## MgO in Fm-3m, Os on Mg's site, net spin 0 μB at charge 0 and 1 μB at charge -1
DD-r2SCAN results
remark: such barriers missed their lab check, and real ones can be far lower
height of the crossing point above the initial-state minimum in the configuration coordinate diagram, electron capture at q = 0: 0.12 eV

## 4H-SiC, Ge_{Si}–H_{i} complex, Si k-site, spin moment 0 μB at q = +1, 1 μB at q = 0, not the ground-state structure at q = +1 but a metastable one
hybrid DFT (HSE06) results
remark: one charge is never the lowest (negative U); one vibration describes it poorly; such barriers missed their lab check, and real ones can be far lower
ΔEb for hole capture, q = 0 (classical, from potential energy curves along the configuration coordinate): 0.03 eV

## baddeleyite-type HfO2, Ti_{Hf}–N_{i} complex, total spin moment of 1 μB in the -2 charge state and 0 μB in the -3 charge state, with a metastable structure in the -2 charge state
DD-r2SCAN results
remark: one charge is never the lowest (negative U); the same atoms are lower as another defect; the host also self-traps holes; from an extrapolated curve; such barriers missed their lab check, and real ones can be far lower
ΔEb for hole capture, q = -3 (classical, from potential energy curves along the configuration coordinate): 0.42 eV

## monoclinic ZrO2 in P21/c, Cl on O's site, on the O site with 3 Zr neighbours at a mean 2.09 Å, net spin 0 μB at charge +1 and 1 μB at charge 0
HISS results
remark: from an extrapolated curve; such barriers missed their lab check, and real ones can be far lower
height of the crossing point above the initial-state minimum in the configuration coordinate diagram, electron capture at q = +1: 0.02 eV
Eb (Marcus), electron capture, q = +1: 0.03 eV

## beta-Si3N4, Ti_{Si}–Va_{N} complex, N site, CN = 3 (Si), d_avg = 1.74 Å, M = 0 μB (q = -1), 1 μB (q = -2), metastable at q = -1
HISS results
remark: such barriers missed their lab check, and real ones can be far lower
height of the crossing point above the initial-state minimum in the configuration coordinate diagram, electron capture at q = -1: 1.54 eV
Eb (Marcus), electron capture, q = -1: 1.38 eV

## diamond cubic Si, Bi_{Si}–S_{Si} complex, total spin moment of 0 μB in the +1 charge state and 1 μB in the 0 charge state
HISS results
remark: it has rearranged away from the named sites; from an extrapolated curve; such barriers missed their lab check, and real ones can be far lower
height of the crossing point above the initial-state minimum in the configuration coordinate diagram, electron capture at q = +1: 0.03 eV

## wurtzite GaN in No. 186, Ge_{Ga}–N_{i} complex, total spin moment of 1 μB in the +1 charge state and 0 μB in the 0 charge state
DFT (r2SCAN) results
remark: the carrier changes its orbital on the way; such barriers missed their lab check, and real ones can be far lower
height of the crossing point above the initial-state minimum in the configuration coordinate diagram, electron capture at q = +1: 0.05 eV
Eb (Marcus), electron capture, q = +1: 0.04 eV
nonradiative hole capture barrier in the Marcus approximation, charge state 0 before capture: 0.10 eV

## rutile TiO2, Mo_{Ti} defect, total spin moment of 0 μB in the +2 charge state and 1 μB in the +1 charge state
DFT (r2SCAN) results
remark: depends on the cell's size; from an extrapolated curve; such barriers missed their lab check, and real ones can be far lower
height of the crossing point above the initial-state minimum in the configuration coordinate diagram, electron capture at q = +2: 0.03 eV
Eb (Marcus), electron capture, q = +2: 0.03 eV

## β-Ga2O3 in No. 12, S_{O}–Va_{Ga} complex, 4 O around the Ga site (mean 1.84 Å) and 3 Ga around the O site (mean 1.87 Å), M = 0 μ_B for charge +3, 1 μ_B for charge +2
DFT (r2SCAN) results
remark: it has rearranged away from the named sites; the same atoms are lower as another defect; one charge is never the lowest (negative U); one vibration describes it poorly; the host also self-traps holes; such barriers missed their lab check, and real ones can be far lower
ΔEb for hole capture, q = +2 (classical, from potential energy curves along the configuration coordinate): 0.17 eV

## alpha-Al2O3 in R-3c, F on O's site next to interstitial H, net spin 0 μB at charge +2 and 1 μB at charge +1, in a metastable form at charge +2
DFT (r2SCAN) results
remark: one charge is never the lowest (negative U); the pair isn't bound at some charges; one vibration describes it poorly; such barriers missed their lab check, and real ones can be far lower
ΔEb for hole capture, q = +1 (classical, from potential energy curves along the configuration coordinate): 0.09 eV

## α-quartz SiO2 in No. 154, C_{Si}–Va_{O} complex, total spin moment of 1 μB in the +1 charge state and 0 μB in the 0 charge state, with a metastable structure in the +1 charge state
HISS results
remark: one charge is never the lowest (negative U); one vibration describes it poorly; from an extrapolated curve; such barriers missed their lab check, and real ones can be far lower
ΔEb for hole capture, q = 0 (classical, from potential energy curves along the configuration coordinate): 0.01 eV

## zinc-blende GaAs in F-43m, O on As's site next to a vacancy of Ga, net spin 1 μB at charge -1 and 0 μB at charge -2
DFT (r2SCAN) results
remark: such barriers missed their lab check, and real ones can be far lower
height of the crossing point above the initial-state minimum in the configuration coordinate diagram, electron capture at q = -1: 0.34 eV
Eb (Marcus), electron capture, q = -1: 0.59 eV
nonradiative hole capture barrier in the Marcus approximation, charge state -2 before capture: 0.15 eV